DFT results

formula; symmetry; system; functional; remark; result
MgTl2MnF6; Fm-3m; O substituting for F, 1 in 18; HSE06 hybrid DFT; doubtful; calculated largest gap near E_F 2.675 eV
Mg2C; Fm-3m; Se substituting for Mg, 6.25% Se; DFT (PBEsol); -; "calculated largest gap near E_F 0.285 eV; calculated energy gap between occupied and unoccupied states 0.285 eV"
orthorhombic Ba3Ge4; Cmmm; neutral Va_Ge (site 1 of 4), 28 atoms per supercell; HSE06 hybrid DFT; -; "calculated largest gap near E_F 0.341 eV; calculated energy gap between occupied and unoccupied states 0.341 eV"
tetragonal MgAl2O4; I41/amd; Cr_Mg, sublattice concentration 1/4; HSE06 hybrid DFT; doubtful; calculated largest gap near E_F 2.978 eV
orthorhombic InAl4PAs4; Imm2; Ga_Al (site 2 of 4), sublattice concentration 1/20; HSE06 hybrid DFT; -; "calculated largest gap near E_F 1.982 eV; calculated energy gap between occupied and unoccupied states 1.982 eV"
orthorhombic Pb4Sn2S3Se3; Pmm2; neutral Va_S (site 1 of 3), 24 atoms per supercell; PBE0; doubtful: the k-mesh, or the interpolation on it, may be too coarse; "calculated largest gap near E_F 0.646 eV; calculated energy gap between occupied and unoccupied states 0.646 eV"
monoclinic In3Ga2P4As; Cm; -; HSE06 hybrid DFT; -; "calculated largest gap near E_F 1.442 eV; calculated energy gap between occupied and unoccupied states 1.442 eV"
monoclinic SnSTe; C2; neutral O_i, 36 atoms per supercell; DFT (PBEsol); doubtful: it relaxed to a cell whose proportions differ from the given one's by over 8%; "calculated largest gap near E_F 0.744 eV; calculated energy gap between occupied and unoccupied states 0.744 eV"